Simulation summary

crystal  symmetry  system  theory  remark  result
reaction Rh(acac)(CO)2* → Rh(CH3C(O)CHC(CH2)O)(CO)2* + H* on Rh(111) precovered with 3.8 NH per nm²  -  1.57 nm² cell, acac: acetylacetonate  harmonic transition-state theory on optB88-vdW//rev-vdW-DF2  the same calculation in rev-vdW-DF2 missed its lab check on clean surfaces' barriers; may be too fast, as any rise to the separated fragments isn't counted  decadic logarithm of the forward rate coefficient in s⁻¹ at 200 °C 8.4; decadic logarithm of the forward rate coefficient in s⁻¹ at 300 °C 9.1; decadic logarithm of the forward rate coefficient in s⁻¹ at 400 °C 9.6; log10 of the reactive uptake coefficient at 300 °C, excluding site blocking by the layer 0.0
RuO<sub>2</sub>* → RuO* + O* step on ruthenium/silicon-terminated CsCl-type RuSi(110)  -  -  r2SCAN+rVV10//rev-vdW-DF2  this method puts whole depositions too far uphill; the surface itself rearranges  surface reaction energy ΔE, each adsorbate in its own cell 0.38 eV
WCl<sub>4</sub> + CH<sub>3</sub>Cl abstraction channel of the gas-phase WCl<sub>5</sub> + CH<sub>3</sub> reaction  -  -  ωB97M-V//ωB97X-D3(BJ)  this method missed its lab check on activation energies; strong spin-orbit coupling is left out  enthalpy of activation at 298 K (triplet pathway, from separated reactants) 12.2 kJ/mol
polar Pca2_1 Hf<sub>0.5</sub>Zr<sub>0.5</sub>O<sub>2</sub>(001) slab between the (110) faces of two molybdenum electrodes shorted together  -  8 cation planes thick, ordered alloy, bcc Mo strained to fit the film, abrupt single-domain model, polarization counted from cubic fluorite, polarized from bottom to top, with one O vacancy between cation planes 4 and 5 from the bottom, on a site that is threefold in the bulk, one per 79 Å², neutral cell, planes counted from the interface that the polarization points away from  r2SCAN+rVV10  not checked against measurements  Fermi-level-referenced band shift from the defect at cation plane 1 0.00 eV; Fermi-level-referenced band shift from the defect at cation plane 2 -0.01 eV; Fermi-level-referenced band shift from the defect at cation plane 3 0.00 eV; Fermi-level-referenced band shift from the defect at cation plane 4 -0.01 eV; Fermi-level-referenced band shift from the defect at cation plane 5 0.03 eV; Fermi-level-referenced band shift from the defect at cation plane 6 0.01 eV
CH<sub>2</sub>NCH surface species on a NiSi<sub>2</sub>(111) slab with silicon termination  -  -  rev-vdW-DF2  the surface itself rearranges  smallest bond length between C of the adsorbate and Si of the surface 1.85 Å; smallest bond length between N of the adsorbate and Si of the surface 1.91 Å; d(C–H) in the adsorbate 1.10 Å; length of the longest C-N bond within the adsorbed species 1.45 Å
2H-WSe2 (P63/mmc) with P on 6.25% of the Se sites (2.0×10²¹ cm⁻³)  -  bulk layered crystal, periodic array of neutral dopants, at the undoped r2SCAN+rVV10 lattice, no spin-orbit coupling  TASK on r2SCAN+rVV10 geometries  not checked against measurements  doping-induced valence band edge shift (aligned at the host cores) 0.382 eV; spectral weight retained by the valence band edge 76 %; P contribution to the valence band maximum 14 %; doping-induced conduction band edge shift (aligned at the host cores) 0.070 eV; spectral weight retained by the conduction band edge 94 %; projection of the CBM state onto P 0.8 %
the gas-phase dissociation CH2FCF3 → CF3 + CH2F  -  parent molecule: 1,1,1,2-tetrafluoroethane  B2GP-PLYP-D3(BJ)//ωB97X-D3(BJ)  not checked against measurements  energy required to break the bond at T = 0 K 4.03 eV
Rb3Cu8Se6  C2/m  r2SCAN structure, axes b < c < a  r2SCAN with spin–orbit coupling + Boltzmann transport with a constant mean free path  not checked against measurements  orbital contribution to the transverse MR ratio (3-axis avg., B·λ = 100 T·nm) 1.8 %; orbital contribution to the transverse MR ratio (3-axis avg., B·λ = 1000 T·nm) 53 %; longitudinal orbital magnetoresistance Δρ/ρ at Bℓ = 100 T nm, averaged over three axes 1.5 %; longitudinal orbital magnetoresistance Δρ/ρ at Bℓ = 1000 T nm, averaged over three axes 37 %
monoclinic hafnium(IV) oxide  #14  As<sub>Hf</sub> defect, N↑ − N↓ equivalent to 0 μB at q = -3 and 1 μB at q = -4  HSE06 hybrid DFT  one charge is never the lowest (negative U); the same atoms are lower as another defect; a lower electronic state was found; it has rearranged away from the named sites; one vibration describes it poorly; from an extrapolated curve; such values missed their lab check  S<sub>HR</sub> in charge state -4, from the geometry of charge state -3 120
isolated neutral Sc–Sr atom pair  -  lowest state found, head-on (180° c.m. scattering), c.m. energies  scalar-relativistic PBE0  not checked against measurements  minimum interatomic separation R<sub>min</sub> in a collision at 1 eV 2.449 Å; minimum interatomic separation R<sub>min</sub> in a collision at 3 eV 2.057 Å; minimum interatomic separation R<sub>min</sub> in a collision at 10 eV 1.693 Å; minimum interatomic separation R<sub>min</sub> in a collision at 30 eV 1.393 Å; minimum interatomic separation R<sub>min</sub> in a collision at 100 eV 1.076 Å; minimum interatomic separation R<sub>min</sub> in a collision at 300 eV 0.816 Å
Ru(0001), with a quarter layer of O in hcp hollows (2×2)  -  C atom (in C2H5; bonded to 3 H and C) of reacted RuCpEt(CO)2 (split into C7H5O2Ru (on Ru) and C2H5 (on Ru)), coverage 0.99 per nm²  PBEsol ΔSCF on r2SCAN+rVV10 geometries  its lab check passed, but had no case like this; other products may be lower  C 1s XPS peak position on a Fermi-referenced binding-energy scale calibrated with one measured line 284.19 eV
dissociative ionization of gaseous PtO(OH)<sub>2</sub> by electron impact to give PtO(OH) + OH⁺ + 2 e⁻  -  -  CCSD(T)//ωB97X-D3(BJ)  not checked against measurements; some of this molecule's thresholds have a large triples correction; spin-contaminated  thermodynamic energy threshold E<sub>thr</sub> at 0 K 15.19 eV
amorphous In-Ga-Zn oxide (In:Ga:Zn = 1:1:4)  -  In atom (neighbours O at 2.08, 2.14, 2.14, 2.15 and 2.21 Å; nearest metal Zn at 3.12 Å; 4.02 Å from the defect) at an O vacancy (charge +1; the missing O was bonded to 1 Ga and 3 Zn; nearest metals Ga at 1.7 Å, Zn at 1.7 Å, Zn at 2.2 Å, Zn at 2.6 Å and Zn at 2.9 Å)  LAK on r2SCAN geometries  not checked against measurements; a learned potential made the glass; the isotropic part lacks core polarization; this form is never the stable one in HSE06  isotropic part of the ¹¹⁵In hyperfine tensor -22.8 MHz; ¹¹⁵In HFCC (smallest-magnitude principal component) -22.3 MHz; middle eigenvalue of the In-115 hyperfine matrix (ordered by magnitude) -22.7 MHz; ¹¹⁵In HFCC (largest-magnitude principal component) -23.3 MHz
BBB_ads → B2_ads + B_ads on aluminum-terminated Al<sub>3</sub>Ti(110)  -  -  rev-vdW-DF2  the saddle has no imaginary mode on a rigid slab  length of the breaking B-B bond at the TS 2.32 Å; Q<sub>ads</sub>^TS (Bader, net) -5.45 e; change in forward activation energy on including zero-point energy -0.04 eV
cyclo[CH(SiI<sub>2</sub>)CHCHCHCH](ads) → cyclo[CH(SiI)CHCHCHCH](ads) + I(ads) over Si-terminated CoSi<sub>2</sub> (111)  -  -  optB88-vdW//rev-vdW-DF2  the same calculation in rev-vdW-DF2 missed its lab check; the saddle has no imaginary mode on a rigid slab  barrier height from the adsorbed reactant to the transition state 0.06 eV
adsorption structure of AsH<sub>3</sub> on bare, non-hydroxylated m-ZrO<sub>2</sub>(-111)  -  adsorbed without dissociation, 0.75/nm²  RPBE-D3//r2SCAN+rVV10  not checked against measurements  ΔE<sub>ads</sub> (negative means binding) -0.52 eV